- NaCrF6 in Fm-3m, (001) surface, t_film = 8.1 Å: HSE06 electron affinity 7.32 eV
- Mn3SnGe2 in P6/mmm, Cd substituting for Sn, 1 in 6: vdW-DF2 (remark: doubtful: it includes the strain energy of another functional's geometry) substitution energy 0.64 eV